triclinic C₂N₅Zr₇ (P1̄), neutral Zr vacancy (next to 3 C and 3 N), cell size N_atoms = 28 by HISS -> density of states within about 0.4 eV of the Fermi energy 0.178 states/eV per atom
cubic SnTi₆Zn (Pm3̄), neutral Sn vacancy, cell size N_atoms = 32 by r2SCAN -> density of states within about 0.4 eV of the Fermi energy 1.290 states/eV per atom